Calculated properties

MoW3Se8 (P-6m2, no. 187) (-1.2% (0001) biaxial strain) was studied in rVV10, where its lowest Γ-point phonon frequency excluding acoustic modes (imaginary reported as negative) equals 14.77 cm-1.

Zr4AgGa (I422) was studied in PBEsol, where its volume per atom equals 20.1 Å³/atom.

Within r²SCAN, AlCuCo (P4/nmm, no. 129) is found to have a total magnetic moment per atom of 0.48 μB/atom.

Ta2Nb2Pt (Cm) was studied in HISS, where its calculated E_gap equals 0.00 eV.